compound & space group & system & theory & theoretical band gap [eV] \\
\hline
Ag5Au(110) surface & P4/mmm & film thickness 8.2 Å & HISS & 0.00 \\